When ordered Hf0.5Zr0.5C [No. 123] is calculated with LDA, the calculated band-gap energy is 0.00 eV.

We ran revTPSS on the neutral As vacancy (V_As) in lautite (CuAsS) [No. 62] (24-atom cell) and found that its density of electronic states g(E) within roughly 0.4 eV on either side of the Fermi level is 0.289 states/eV per atom.

When the (11-20) surface of ordered Mg0.5Hg0.5Te [No. 160] (4.6 Å film) is calculated with HSE06@PBE, the calculated E_g (direct) is 2.637 eV.

We ran PBE on the (010) surface of ordered TiSi0.5Ge0.5 [No. 12] (3.7 Å film) and found that its density of electronic states g(E) within roughly 0.2 eV on either side of the Fermi level is 1.577 states/eV per atom.

When WTiSi4 [No. 22] is calculated with PET-OMat-S (machine-learned potential), the G_H is 125.4 GPa, the Young's modulus (Voigt–Reuss–Hill average) is 305.0 GPa, the Hill-averaged Poisson ratio is 0.216, the isotropic aggregate V_P is 7.103 km/s, the transverse wave speed c_T in a polycrystalline solid is 4.274 km/s and the Debye temperature from elastic constants is 585.7 K.

When PbAg [No. 221] is calculated with PET-OMat-S (machine-learned potential), the E_f is 0.08 eV atom⁻¹.

We ran PBE on the (010) surface of Y2Sc3N5 [Immm] (4.7 Å film) and found that its valence band maximum below the vacuum level is 3.05 eV.

We ran PBE on a substitutional Pb impurity at the Ag site (Pb_Ag) in chalcopyrite silver selenogallate (1 in 8) and found that its lattice parameter a is 6.127 Å, its lattice parameter c is 11.37 Å, its doped-site bond distance d_avg, averaged over the 4 nearest neighbours is 2.939 Å and its relative change in mean atomic volume is 3.686 %.